DFT (r2SCAN) run on O interstitial in low-density amorphous InGaZnO4 (5.24 g/cm³), at a site where it rests at charge 0 as a peroxide ion, with O bonded to Zn at 1.96 Å, Zn at 2.10 Å, In at 2.23 Å, and O bonded to Zn at 2.01 Å, In at 2.32 Å (remark: a learned potential made the glass; not checked against measurements, and a related check on crystals missed; one site in one model) finished: (2−/0) CTL above the VBM = 0.70 eV
PBEsol on HSE06 geometries run on low quartz (SiO2), C_O defect, charge +1, spin 1/2, about C1 symmetry, nucleus: Si with 3 O at 1.61 to 1.64 Å and 1 C at 1.85 Å, 1.85 Å from the atom with the most spin (remark: this charge is never the stable one; the isotropic part lacks core polarization) finished: isotropic part of the ²⁹Si hyperfine tensor = 24.7 MHz, anisotropic ²⁹Si hyperfine constant b (A∥ = a + 2b) = -2.64 MHz